Simulation summary

When In5SnSb3Te (space group P1) (-3.6% uniaxial strain along [010]) is calculated with r2SCAN, the maximum distance from Sb to its first-shell neighbors is 2.843 Å and the mean lateral strain ε_lat is 1.085 %.
We ran optPBE-vdW on RhPdZnGa (space group Cmm2) and found that its V/N is 14.4 Å³ per atom.
We ran PBEsol on KGaSe₂ (space group I4/mcm, #140) and found that its ε(0) is 9.5.
In the lab, unstrained Ag2ZnSiS4 (monoclinic, Pc) shows a density of 4.366 g/cm³ (calculated from X-ray cell). When Ag₂ZnSiS₄ (space group Pc, #7) ((010) biaxial strain, ε = +1.5%) is calculated with r2SCAN, the lattice parameter along the a axis is 6.523 Å, the b-axis length is 6.440 Å, the c lattice constant is 10.31 Å, the density is 4.302 g/cc, the mean NN distance is 2.263 Å and the minimum first-shell distance around Ag is 2.521 Å.
We ran MACE-MPA-0 (machine-learned potential) on Ce₂TeH₄ (space group R3̄m, #166) (remark: without LO-TO splitting) and found that its highest-frequency Γ mode without LO–TO splitting is 1053 cm^-1.
When B5N3As2 (space group Imm2) is calculated with r2SCAN, the R at 589 nm is 22.03 %, the 589 nm extinction coefficient is 0.044, the real part of the complex refractive index at 193 nm is 3.411 and the 193 nm extinction coefficient is 1.551.
We ran PET-OMAD-S (machine-learned potential) on CSi4 (space group C2/m) and found that its Debye temperature from elastic wave velocities is 676.1 K.
When HfSn₂GeO₈ (space group Imm2, #44) is calculated with r2SCAN, the hole eff. mass (directional harmonic avg.) is 1.580 m_0.
When CsRbCd₂P₂ (space group P4mm, #99) ((001) biaxial strain, ε = -0.8%) is calculated with PBEsol, the energy difference ΔE with respect to the unstrained lattice is 0.759 meV atom⁻¹ and the average in-plane stress (tensile positive) is -0.543 GPa.
When SrMgAsI (space group R-3m) is calculated with LDA (remark: doubtful: it includes the strain energy of another functional's geometry), the formation energy from the elements is -1.38 eV per atom.
We ran LDA on VGe₂ (space group P6₂22, #180) (fixed TiGe₂ cell) and found that its density of states within about 0.2 eV of the Fermi energy is 0.673 states/eV per atom.
When NiRhSi₄ (space group P4/mmm, #123) is calculated with RPA@r²SCAN, the energy of mixing ΔE_mix (reference states: NiSi₂ and RhSi₂, both in space group Fm3̄m) is -39.71 meV atom⁻¹.
We ran OFR2 on Cd2MgBeS2Se2 (space group Pm) and found that its hole eff. mass (directional harmonic avg.) is 0.485 m_0.
We ran r2SCAN on TaPdGe2 (space group P4/nmm) (on the lattice of TaCuGe2) and found that its phonon contribution to the basal-plane electrical resistivity at room temperature is 39.39 μΩ cm, its c-axis ρe-ph at room temperature is 99.76 μΩ cm, its electron-phonon coupling constant λ is 0.572 and its electron mean free path at room temperature is 5.646 nm.
When MgCu (space group Cmcm) (on the lattice of MgZn) is calculated with HSE06, the density of states within about 0.2 eV of the Fermi energy is 0.293 states/eV per atom and the average Fermi velocity is 10.93 10⁵ m/s.
We ran PBEsol on Tl₂PbI₄ (space group C2/m, #12) and found that its average electron effective mass is 0.22 m_0.
When MgCd2PClI2 (space group Pm) is calculated with EV93, the orientationally averaged electronic relative permittivity εr,∞ is 4.356 and the orientationally averaged refractive index in the long-wavelength limit is 2.087.
When ZrGeO₄ (space group Cmmm, #65) ((001) in-plane biaxial strain of +3%, no out-of-plane cell relaxation) is calculated with PBEsol (remark: doubtful), the orientationally averaged electronic relative permittivity εr,∞ is 5.110 and the orientationally averaged refractive index in the long-wavelength limit is 2.260.
When K₄AuI₂Cl (space group P2/m, #10) is calculated with MACE-MPA-0+D3(BJ) (machine-learned potential) (remark: without LO-TO splitting), the highest-frequency Γ mode without LO–TO splitting is 143 cm^-1.
We ran r2SCAN on NaAgYInI6 (space group R3) (-1% biaxial strain in the (0001) plane) and found that its frequency of the lowest Γ-point optical mode (negative values denote imaginary frequencies) is 29.88 cm^-1.
When KNaTeBrCl₅ (space group P1, #1) is calculated with r2SCAN, the calculated Eg is 3.19 eV.
When Ta₄CO₃ (space group Pm3̄m, #221) is calculated with LDA, the density of states within about 0.4 eV of the Fermi energy is 0.575 states/eV per atom.
When Ag₅SnSb (space group P4/mmm, #123) is calculated with PET-OMat-S (machine-learned potential) (remark: doubtful: it relaxed to a cell whose proportions differ from the given one's by over 8%; without LO-TO splitting), the highest-frequency Γ mode without LO–TO splitting is 136 cm^-1.
We ran r2SCAN on Cd₃HgS₄ (space group Cmmm, #65) and found that its frequency of the lowest Γ-point optical mode (negative values denote imaginary frequencies) is -127.5 cm^-1.